First-principles data

B2 MnNi (space group Pm-3m) by DFT-r2SCAN → shear modulus 70 GPa, Young's modulus 183 GPa
triclinic AuSc<sub>3</sub>O<sub>6</sub> (space group P-1), (110)-oriented surface by r2SCAN+rVV10 → ionization energy 6.71 eV